DFT results

crystal  symmetry  case  method  atomic volume [Å3/atom]
Mg2OS  Pmmn, orthorhombic  pressurized to 6 GPa  vdW-DF2  14.0